[optB86b-vdW] orthorhombic Ca2CuO3 (dicalcium cuprate) (space group Immm), platinum substituting for copper (Pt(Cu)), Pt doping level: 20% (remark: doubtful: the average over energy may be far from the value at the Fermi level itself, and can even change the other way): density of states within about 0.4 eV of the Fermi level = 0.124 states/eV per atom
[GGA-PBEsol] trigonal Ba3SrTaNbO9 (space group P3m1): formation energy = -3.06 eV/atom
[r²SCAN+rVV10] rhombohedral LaZrN2 (space group R-3m), phosphorus substituting for nitrogen (P(N)), site fraction 1/14: substitution energy = 2.13 eV
[HSE06 hybrid DFT] monoclinic ScNiGa4 (space group P21/m), lead substituting for gallium (Pb(Ga)) (2-fold site), site fraction 1/16: density of states within about 0.4 eV of the Fermi level = 0.234 states/eV per atom